Compound  Space group  Case  Theory  Remark  Result
Ru  P63/mmc  Mo on Ru's site at the coherent twin boundary on (10-11)  RPBE on r2SCAN geometries  not checked against measurements  segregation energy (on the tighter site in the fault plane, negative if bound) 0.104 eV; segregation energy (on the lowest site near the fault, negative if bound) -0.182 eV
Ni-terminated δ-Ni2Si(100) with Ru substituted for one Ni atom 0.7 Å below the surface  -  axes b < a < c  r2SCAN+rVV10 on rescaled rev-vdW-DF2 geometries  the same calculation in rev-vdW-DF2 missed its lab check on pure metals  segregation energy (from the like site 3.8 Å deep, negative if this site is favored) 0.33 eV